{"formula": "Pb4AsSe3", "sg": "R-3m, rhombohedral", "xc": "r2SCAN meta-GGA", "volume [Å³/atom]": 28.6}
{"formula": "Au2Sb4Te3", "sg": "P-3m1, trigonal", "xc": "r2SCAN, for the best-conducting or the mean polarisation", "remark": "above a zero of ε1 at 0.43 eV that is too damped to count", "lowest plasmon excitation energy (polarization-averaged or polarized along the best-conducting direction) [eV]": 16.48}
{"formula": "RbZn(CO3)F", "sg": "P-6, hexagonal", "xc": "r2SCAN meta-GGA", "net spin moment [Bohr magnetons per atom]": 0.00}
{"formula": "KCaBr3", "sg": "Cmcm, orthorhombic", "xc": "r2SCAN+rVV10", "ρ [g/cm³]": 3.37, "E_hull (compound itself excluded from the hull) [meV per atom]": -20, "energy of cohesion [eV per atom]": 3.72}
{"formula": "PbYCuS3", "sg": "Cmcm, orthorhombic", "xc": "r2SCAN+rVV10", "net spin moment [Bohr magnetons per atom]": 0.00}
{"formula": "NaScF3", "sg": "Cmcm, orthorhombic", "xc": "r2SCAN+rVV10", "volume [Å³/atom]": 12.8}
{"formula": "Al2O3", "sg": "Pna21, orthorhombic", "xc": "DD-r2SCANH", "energy by which the lowest direct gap exceeds the band gap with the DD-r2SCANH functional [eV]": 0.00}
{"formula": "Au2Be2Si", "sg": "I4/mmm", "case": "element: Au", "xc": "PBEsol, harmonic", "lowest non-acoustic phonon frequency at Γ using the PBEsol functional (negative values denote imaginary modes) [1/cm]": 74, "PBEsol maximum zone-center phonon frequency without the nonanalytic term [1/cm]": 510, "lowest phonon frequency at cell-doubling q-points (PBEsol, negative if imaginary) [1/cm]": -59, "largest imaginary phonon frequency from PBEsol (shown as negative, 0 if none) [1/cm]": -67, "highest phonon frequency calculated with PBEsol [1/cm]": 566}